DFT results

Crystal & Space group & System & Functional & Remark & Result \\
\hline
SrHfPt(100) slab & P4/nmm, no. 129 & 9.3 Å thick film & HSE06 hybrid DFT & - & density of states within about 0.2 eV of the Fermi level 0.879 states/eV per atom \\
UCuGa(10-10) slab & P63/mmc, no. 194 & 7.9 Å thick film & PBEsol+SOC & - & density of states within about 0.2 eV of the Fermi level 1.688 states/eV per atom; largest spin moment on one atom 1.939 μB; largest orbital moment on one atom, in size 1.022 μB \\
SrMnNiGe2(100) slab & I-4m2, no. 119 & 6.2 Å thick film & HSE06 hybrid DFT & - & density of states within about 0.2 eV of the Fermi level 0.283 states/eV per atom; spin polarisation near the Fermi level 6.54 %; largest spin moment on one atom 3.965 μB \\
Ti3NbFe2 & P4/mmm & (110) surface, 6.2 Å film & MGGAC & - & density of states within about 0.2 eV of the Fermi level 0.752 states/eV per atom \\
moly disilicide & - & (101)-oriented film, roughly 12 Å in thickness, outermost Si sites occupied by Ge & HSE06 hybrid DFT & - & density of states within about 0.2 eV of the Fermi level 0.383 states/eV per atom \\
Hf3ZrRh2 & P4/mmm & (110) surface, 9.2 Å film & r2SCAN meta-GGA & - & density of states within about 0.2 eV of the Fermi level 0.720 states/eV per atom \\
CaMgCu(010) slab & P21/c, no. 14 & 8.5 Å thick film & HSE06 hybrid DFT & - & density of states within about 0.2 eV of the Fermi level 0.505 states/eV per atom \\
YNbSi & P4/nmm, no. 129 & - & DFT-LDA & - & density of states within about 0.2 eV of the Fermi level 1.056 states/eV per atom \\
BaAgSi(11-20) slab & P63/mmc, no. 194 & 10.9 Å thick film & r2SCAN meta-GGA & - & density of states within about 0.2 eV of the Fermi level 0.826 states/eV per atom \\
Ti3InAl2 & P4/mmm & (110) surface, 4.0 Å film & r2SCAN+SOC & - & density of states within about 0.2 eV of the Fermi level 2.001 states/eV per atom \\
Sn2Te3 & R-3m, no. 166 & nanosheet, 2 layers thick & DFT-LDA & doubtful & density of states within about 0.2 eV of the Fermi level 0.541 states/eV per atom \\
NbPt2Pd6(001) slab & C2/m, no. 12 & 11.8 Å thick film & r2SCAN+SOC & - & density of states within about 0.2 eV of the Fermi level 0.897 states/eV per atom \\
VAgAl2(110) slab & P4/mmm, no. 123 & 3.9 Å thick film & DFT (PBEsol) & - & density of states within about 0.2 eV of the Fermi level 0.435 states/eV per atom \\
Mg2Au4CuSn(10-10) slab & R-3m, no. 166 & 5.3 Å thick film & DFT (PBEsol) & doubtful & density of states within about 0.2 eV of the Fermi level 0.392 states/eV per atom \\
Sc3PtGa2Al3(10-10) slab & P-62m, no. 189 & 5.8 Å thick film & HSE06 hybrid DFT & - & density of states within about 0.2 eV of the Fermi level 0.949 states/eV per atom \\
Au4InSi(100) slab & P-1, no. 2 & 4.5 Å thick film & SG4 & doubtful & density of states within about 0.2 eV of the Fermi level 0.375 states/eV per atom \\
Co4ZnGa3 & R-3m & (10-10) surface, 5.8 Å film & DFT (PBEsol) & - & density of states within about 0.2 eV of the Fermi level 1.069 states/eV per atom; spin polarisation near the Fermi level -58.58 %; largest spin moment on one atom 0.916 μB \\
Zr2Co2Sn & - & (100)-oriented film, thickness t ≈ 11 Å (ordered-cell indices), Fe substitution at the outermost Co sites & HSE06 hybrid DFT & - & density of states within about 0.2 eV of the Fermi level 0.342 states/eV per atom; spin polarisation near the Fermi level 46.11 %; largest spin moment on one atom 3.063 μB \\
TaAl(11-20) slab & P63/mmc, no. 194 & 8.7 Å thick film & HISS & doubtful & density of states within about 0.2 eV of the Fermi level 0.404 states/eV per atom \\
TaSnSSe3 & Pm, no. 6 & nanosheet, number of layers: 1 & optPBE-vdW & - & density of states within about 0.2 eV of the Fermi level 0.392 states/eV per atom \\
Au6Ag5Sn(010) slab & C2/m, no. 12 & 8.7 Å thick film & r2SCAN meta-GGA & - & density of states within about 0.2 eV of the Fermi level 0.309 states/eV per atom \\
Rh4CoGa5(110) slab & P4/mmm, no. 123 & 8.4 Å thick film & HSE06 hybrid DFT & - & density of states within about 0.2 eV of the Fermi level 0.290 states/eV per atom; spin polarisation near the Fermi level -5.38 %; largest spin moment on one atom 1.768 μB \\
PtCu2Al & C2/m, no. 12 & - & DFT (PBEsol) & - & density of states within about 0.2 eV of the Fermi level 0.295 states/eV per atom; mean Fermi velocity 8.323 10⁵ m/s; shear modulus (Hill average) 57.79 GPa; Young's modulus (Hill average) 156.6 GPa; Poisson's ratio (Hill average) 0.355; longitudinal speed of sound in a polycrystal 4.797 km/s \\
IrNi & R-3m, no. 166 & - & r2SCAN meta-GGA & - & density of states within about 0.2 eV of the Fermi level 1.330 states/eV per atom; mean Fermi velocity 3.936 10⁵ m/s \\
Co2AlSi(110) slab & Fm-3m, no. 225 & 5.9 Å thick film & BEEF-vdW & - & density of states within about 0.2 eV of the Fermi level 0.636 states/eV per atom; spin polarisation near the Fermi level -0.83 %; largest spin moment on one atom 0.024 μB \\
Sc2MnFeCGe2(010) slab & Cm, no. 8 & 9.2 Å thick film & DFT (PBEsol) & - & density of states within about 0.2 eV of the Fermi level 0.743 states/eV per atom; spin polarisation near the Fermi level -1.52 %; largest spin moment on one atom 2.031 μB \\
hexagonal zirconium(II) oxide(10-10) slab & - & 16.7 Å thick film & DFT (PBEsol) & - & density of states within about 0.2 eV of the Fermi level 0.372 states/eV per atom \\
Zr5Al3(101) slab & I4/mcm, no. 140 & 9.6 Å thick film & DFT (PBEsol) & - & density of states within about 0.2 eV of the Fermi level 1.197 states/eV per atom \\
Ga4BP4Sb(11-20) slab & R3m, no. 160 & 5.7 Å thick film & DFT-LDA & - & density of states within about 0.2 eV of the Fermi level 0.131 states/eV per atom \\
W4Rh5Zn(110) slab & P4/mmm, no. 123 & 7.8 Å thick film & DFT (PBEsol) & doubtful & density of states within about 0.2 eV of the Fermi level 0.974 states/eV per atom \\
Ti4C2AsP & P-6m2, no. 187 & - & r2SCAN+SOC & - & density of states within about 0.2 eV of the Fermi level 0.617 states/eV per atom \\
ScSb & P63/mmc & - & WC & - & density of states within about 0.2 eV of the Fermi level 0.209 states/eV per atom \\